DFT results

ordered Mg0.5Hg0.5O in P3m1, #156 | r2SCAN+D4 (remark: without LO-TO splitting) | highest phonon wavenumber at q = 0 (without LO–TO splitting): 601 cm-1
Au2CaSe4 in I41/a, #88 | MACE-MPA-0 (machine-learned potential) (remark: without LO-TO splitting) | highest phonon wavenumber at q = 0 (without LO–TO splitting): 213 cm-1